## monoclinic ZrO2, space group P21/c, doped with gallium (6.25% of cation sites) and containing 1.56% compensating oxygen vacancies, clamped to the polar phase's (111) plane at +2% biaxial strain, in its own lowest orientation, one quasi-random Zr30Ga2O63 cell
r2SCAN+rVV10 results
remark: not checked against measurements
calculated energy gap (counting any defect levels): 4.08 eV

## rutile TiO2 supercell (8 formula units) with 1 Ge substituting for Ti, (101) film clamped to the lattice of RuO2, space group P-1
DD-PBE0 on r2SCAN+rVV10 geometries results
remark: not checked against measurements
calculated energy gap: 3.15 eV

## monoclinic HfO2, space group P21/c, doped with gadolinium (12.5% of cation sites) and containing 3.12% compensating oxygen vacancies, stress-free, one quasi-random Hf28Gd4O62 cell
HSE06 on r2SCAN+rVV10 geometries results
remark: not checked against measurements; 4f levels left out
calculated energy gap (counting any defect levels): 5.32 eV

## HfO2 in the tetragonal P42/nmc structure with Gd replacing 6.25% of the cations, charge-balanced by vacancies on 1.56% of the O sites, clamped to the polar phase's (111) plane at -1% biaxial strain, in its own lowest orientation, one quasi-random Hf30Gd2O63 cell
HSE06 on r2SCAN+rVV10 geometries results
remark: not checked against measurements; the tetragonal cell is distorted, and is tetragonal only on average; 4f levels left out
calculated energy gap (counting any defect levels): 5.97 eV

## tetragonal (P42/nmc) Hf0.5Zr0.5O2 with Gd on 3.12% of the cation sites, Ga on 3.12% of the cation sites and compensating vacancies on 1.56% of the O sites, stress-free, one quasi-random Hf15Zr15GdGaO63 cell
HSE06 on r2SCAN+rVV10 geometries results
remark: not checked against measurements; 4f levels left out
calculated energy gap (counting any defect levels): 5.68 eV

## polar orthorhombic Hf0.5Zr0.5O2 (space group 29) with a cation-site Ge fraction of 6.25%, (111) film at +2% biaxial strain, one quasi-random Hf15Zr15Ge2O64 cell, uniform polarization reversal with the polar and spacer layers swapping roles
HSE06 on r2SCAN+rVV10 geometries results
remark: another path to the same state is lower
calculated energy gap (at the transition state): 5.80 eV

## SrTiO3 perovskite (2 Gd_Sr + 1 Sr vacancy per 4 f.u.), lowest arrangement found, stress-free, space group Pm
LDA results
remark: not checked against measurements; 4f levels left out
calculated energy gap: 2.52 eV

## wz-AlN:Mg,Si with 8.33% Mg and 8.33% Si as percentages of all cation sites, (0001) film at 0% biaxial strain, one quasi-random Al40Mg4Si4N48 cell
LDA results
remark: the same calculation in HSE06 missed its lab check
calculated energy gap (counting any defect levels): 3.72 eV

## polar orthorhombic (Pca21) Hf0.5Zr0.5O2 with Ca on 3.12% of the cation sites and compensating vacancies on 1.56% of the O sites, (111) film at -1% biaxial strain, one quasi-random Zr16Hf15CaO63 cell, lowest unconstrained path found for polarization reversal in 32 formula units
HSE06 on r2SCAN+rVV10 geometries results
calculated energy gap (at the transition state): 5.23 eV

## rock salt Al0.83Sc0.17N with In on 16.7% of the cation sites, stress-free, one quasi-random Al32Sc8In8N48 cell
HSE06 on r2SCAN+rVV10 geometries results
remark: this method missed its lab check
calculated energy gap (counting any defect levels): 3.63 eV

## Pca2₁ ZrO2 with 3.12% Y on cation sites and 1.56% F on anion sites, stress-free, one quasi-random Zr31YO63F cell, uniform polarization reversal with oxygen crossing the cation planes, through Pbcm
HSE06 on r2SCAN+rVV10 geometries results
calculated energy gap (at the transition state): 5.52 eV

## wz-AlN with a cation-site Lu concentration of 16.7%, stress-free, one quasi-random Al40Lu8N48 cell
r2SCAN+rVV10 results
remark: the same calculation in HSE06 missed its lab check
calculated energy gap (counting any defect levels): 4.15 eV